1. orthorhombic Zn₂CdO₃ [#36]: HSE06 hybrid DFT unit-cell parameter a 10.14 Å, unit-cell edge length b 5.843 Å, unit cell dimension c 5.352 Å, density 6.099 g/cm³, average nearest-neighbor distance ⟨dNN⟩ 2.013 Å
2. orthorhombic RuIr₃O₈ [#71], -2% (100) biaxial strain: r2SCAN meta-GGA unit-cell parameter a 6.405 Å, unit-cell edge length b 6.235 Å, unit cell dimension c 6.239 Å, density 10.74 g/cm³, average nearest-neighbor distance ⟨dNN⟩ 1.935 Å, shortest Ir–neighbor distance in the first coordination shell 1.936 Å